First-principles data

When interstitial H in amorphous InGaZnO4 (cooled at 270 K/ps) (168-atom sample no. 4) is calculated with HSE06 (relaxed in HSE06) + transition-state theory with r2SCAN prefactors (remark: a learned potential made the glass; the activation energy is too high, to judge by measurements; the highest saddle's energy is only estimated), the activation energy for defect diffusion (charge +1, 100–400 °C) is 1.40 eV and the log10 of the diffusion pre-exponential factor D$_{0}$ in cm²/s, charge state +1, 100 to 400 °C is -1.9.